## Ru$_{5}$Pt$_{7}$ [Cm, #8], Au incorporated on the Pt sublattice (Au$_\text{Pt}$) (site 1 of 7), 1 in 21
HSE06 results
average DOS within approximately ±0.4 eV of the Fermi level: 0.702 states/eV per atom

## CrIrGa$_{2}$ [Fm-3m, #225], Rh incorporated on the Ir sublattice (Rh$_\text{Ir}$), 1 in 8
SCAN+rVV10 results
average DOS within approximately ±0.4 eV of the Fermi level: 0.367 states/eV per atom
spin polarization near the Fermi level: 50.52 %
net μ$_{spin}$ per cell: 26.25 μB
maximum site-projected spin moment: 3.382 μB